otherwise H-passivated (110) surface of Si, band of the scissor of PH2 bonded to Si (one mode per cell) at the reacting site after the step PH3(g) → PH2* + H* (at two bonded surface atoms (bare Si and bare Si)), 1.3 nm² per periodic cell / rev-vdW-DF2 (remark: not checked against measurements; the product may have lower forms) / IR band intensity per simulation cell (electric field along the surface normal) 0.4 km/mol